Simulation summary

We ran RPBE ΔSCF on r2SCAN+rVV10 geometries on a surface Mo atom (bonded to 10 Mo, and to 2 O of the adsorbate; 0.1 Å above the adsorbate-free surface's top heavy atom) beside intact adsorbed SO2 on bare (110)-oriented molybdenum surface (coverage 0.89 × 10¹⁴ cm⁻²) (remark: at best metastable, as a reacted form is lower) and found that its E_B(Mo 3d5/2) (E_F = 0, calibrated to one experimental line) is 227.94 eV and its Mo 3d5/2 CLS relative to the substrate component is 0.05 eV.
When a 2-atom In cluster on monolayer 1T-HfS2 (unreacted with the surface) is calculated with DFT-PBEsol (remark: the same calculation in r2SCAN+rVV10 missed its lab check), the ΔE(upright or heaped − flat-lying) is 1.29 eV.